DFT results

crystal & space group & system & method & remark & result \\
\hline
monoclinic HfO2 & P21/c & Sn on Hf's site next to W on Hf's site, charge -1, spin 1/2, about C1 symmetry, nucleus: O with 2 Hf at 2.01 to 2.09 Å and 1 Sn at 2.09 Å, 3.85 Å from the atom with the most spin & DD-PBE0 on HSE06 geometries & this charge is never the stable one; may be spin-contaminated & isotropic hyperfine parameter a for ¹⁷O 66.9 MHz; anisotropic part b of the ¹⁷O hyperfine interaction (A∥ = a_iso + 2b) 8.85 MHz; ¹⁷O quadrupole coupling constant -2.60 MHz; Voronoi atomic spin population ρ -0.057 electrons \\
alpha-Al₂O₃ & - & substitutional Nb on the Al site (Nb_Al), charge +1, spin 1/2, about C1 symmetry, nucleus: O with 3 Al at 1.86 to 2.03 Å and 1 Nb at 2.09 Å, 2.09 Å from the atom with the most spin & r2SCAN on HSE06 geometries & in a test radical the isotropic part was over 25% off the all-electron value & isotropic hyperfine parameter a for ¹⁷O -7.68 MHz; anisotropic part b of the ¹⁷O hyperfine interaction (A∥ = a_iso + 2b) -4.48 MHz \\